Simulation summary

Q: What does r²SCAN give for CoTcNb [No. 74]?
A: The net magnetic moment μ is 0.00 μB/atom.

Q: What does r²SCAN give for MnCoGe [P4/nmm]?
A: The rigidity modulus is 46 GPa and the Young modulus is 122 GPa.

Q: What does r²SCAN give for TaMg₂O₄ [No. 1]?
A: The calculated Eg (direct) is 0.92 eV.

Task: estimate the r2SCAN+U result for Cu₂GeO₄ [No. 129].
Answer: net magnetic moment μ 0.00 μB/atom

Q: What does r²SCAN give for Pd₁₁CoHf₄ [No. 12]?
A: The formation energy per atom is -0.79 eV atom⁻¹.

Task: estimate the r2SCAN+rVV10 result for LiCoTaS3 [P3m1].
Answer: calculated Eg (direct) 0.30 eV

Task: estimate the r2SCAN+rVV10 result for a (1 0 7)-oriented Mn₃Cr₂ surface [No. 139].
Answer: specific surface energy 2.28 J/m2

Task: estimate the r2SCAN+U result for AlInNi₂O₅ [No. 12].
Answer: formation energy per atom -1.97 eV atom⁻¹